First-principles data

With r²SCAN, we obtain for argutite (GeO₂) (-1.5% biaxial strain parallel to (110)) a ΔE vs. the undeformed cell of 9.583 meV atom⁻¹ and a mean in-plane normal stress in the tension-positive convention of -11.36 GPa.
With DD-RSH-CAM, we obtain for Y₄MgSe₇ [Cm] (+2% axial strain in the [010] direction) a calculated direct gap Eg,dir of 2.254 eV.
Calculations on Sb₂S₅ [Fdd2] with BLYP yield a directionally averaged hole effective mass (harmonic mean) of 1.461 m₀.
Calculations on Al₅Cu₃ [Pmm2] with PBEsol yield a density of electronic states g(E) within roughly 0.2 eV on either side of the Fermi level of 0.337 states/eV per atom.